Calculations on the (001) surface of NiCu17Ge2 (Pmm2) with RPBE yield an adsorption energy of H by RPBE of -0.46 eV, an adsorption energy of OH by RPBE of -0.17 eV and an adsorption energy of H less that of OH by RPBE of -0.29 eV.